Simulation summary

- RuSi (space group Pm-3m), diffusion of interstitial Pd: r²SCAN QB(Pd, TS) from Bader charge analysis -1.08 e, μ(Pd) at the transition state 0 Bohr magnetons, relaxation volume at the saddle point 28.6 Å^3, nearest palladium-silicon distance at the transition state 2.08 Å, nearest palladium-ruthenium distance at the transition state 2.35 Å
- bare Pd(111), surface Pd atom (bonded to 9 Pd, and to Si of the adsorbate; 0.1 Å above the adsorbate-free surface's top heavy atom) beside reacted SiHMe3 (split into C3H9Si (on Pd) and H (on Pd)), coverage 0.95 per nm²: r²SCAN on r²SCAN+rVV10 geometries (remark: other products may be lower) ground-state partial charge on Pd from Bader analysis -0.46 e, Bader charge on Pd in the core-hole state, including the charge of the hole -0.21 e
- TiAlN2 (space group I4_1/amd), Pd_N center, ordered alloy: r²SCAN net Bader charge of palladium -1.48 e, Pd site moment, m(Pd) 0 Bohr magnetons, trace of the relaxation volume tensor 16.2 Å^3, closest Pd-Al contact 2.19 Å, closest Pd-Ti contact 2.32 Å, closest Pd-N contact 2.55 Å
- V2N (space group P-31m), diffusion of interstitial Pd: r²SCAN QB(Pd, TS) from Bader charge analysis -0.71 e, μ(Pd) at the transition state 0 Bohr magnetons, relaxation volume at the saddle point 15.8 Å^3, nearest palladium-vanadium distance at the transition state 2.18 Å, nearest palladium-nitrogen distance at the transition state 2.53 Å